Computed values

Q: What does hybrid DFT (HSE06) give for a pair made of C substituting for O and Mg substituting for Hf in ordered Hf₀.₅Zr₀.₅O₂ [Pc] (polar orthorhombic phase, Hf and Zr in alternate (001) planes, charge +1, spin 1/2, on the O site with 2 Hf and 1 Zr at a mean 2.11 Å, about C1 symmetry, nucleus: Mg with 6 O at 1.95 to 2.31 Å and 1 C at 2.23 Å, part of the defect, 2.23 Å from the atom with the most spin) (remark: this charge is never the stable one)?
A: The e²qQ/h for ²⁵Mg is -8.65 MHz, the EFG asymmetry parameter η is 0.84, the Voronoi spin population of the atom is 0.020 electrons, the local p-channel spin population (PAW-sphere projection) is 0.002 electrons and the Nd↑ − Nd↓ in the atom's PAW sphere is 0.003 electrons.

Task: estimate the RPBE on r2SCAN geometries result for Y migration by the vacancy mechanism in Mo3Si [Pm-3n] (on Mo's site, paired with a vacancy of Mo) (remark: the same calculation in r2SCAN missed its lab check).
Answer: activation energy for diffusion with a frozen-in vacancy concentration 2.47 eV

Task: estimate the r2SCAN molecular dynamics result for one impact of a neutral 15 eV Ar atom on adsorbate-free buckled-dimer Ge(100)-p(2×2) surface (normal impact on a slab at 0 K, aimed 0.1 Å away from the topmost Ge, with a top Ge atom 0.10 Å off the incident axis and another Ge, 1.6 Å deep, 1.87 Å off it, signed depth from the topmost host atom, negative outward) (remark: one trajectory, not a mean).
Answer: projectile kinetic energy Ek at time 1.3 fs 15.00 eV, projectile kinetic energy Ek at time 8.9 fs 14.88 eV, projectile kinetic energy Ek at time 16.7 fs 14.12 eV, projectile kinetic energy Ek at time 24.8 fs 10.81 eV, projectile kinetic energy Ek at time 33 fs 2.61 eV and projectile kinetic energy Ek at time 46.9 fs 0.58 eV

Q: What does ωB97M-V/C-PCM//B3LYP-D4 give for the aqueous cleavage of the Si-H bond of SiH2(OH)-H by F⁻ (3 further explicit waters, etchant at 1 mol/L, an alternative to the lowest path found, associative path) (remark: this method missed its lab check)?
A: The largest free energy barrier at 25 °C measured from the reactants or any preceding minimum is 80.0 kJ mol⁻¹.